DFT results

compound	space group	theory	net magnetic moment [μB per atom]
perovskite barium metastannate	-	r2SCAN+rVV10	0.0
B10Mg3Rh2	Cmmm, no. 65	r2SCAN meta-GGA	0.0